Formula & Space group & Case & Theory & Result \\
\hline
AuHf2As4 & P-4m2 & - & DFT-r2SCAN & mass per unit volume 10.52 g/cm^3; nearest-neighbor distance averaged over all atoms 2.666 Å; a 3.743 Å; lattice constant c 9.617 Å; Au-site bond length averaged over the 4 nearest neighbours 2.591 Å \\
ZnPdO2 & R-3m & [1-100], [0001] shear strain component = +5.4% & DFT (LDA) & calculated band gap 0.00 eV \\